Computed values

I-precovered Ir(111) (6.8 I per nm²) with adsorbed H2, slab cell with a surface area of 1.03 nm² by rev-vdW-DF2 (remark: a rough estimate, and no saddle) → barrier to passage of the molecule through the surface layer, measured from the gas phase 0.69 eV
Ru(acac)2(CO)2 adsorbed on Ru(0001) precovered with 1.9 acac per nm², 1.59 nm² cell, acac: acetylacetonate by optB88-vdW//rev-vdW-DF2 (remark: a rough estimate, and no saddle) → barrier to passage of the molecule through the surface layer, measured from the gas phase -0.06 eV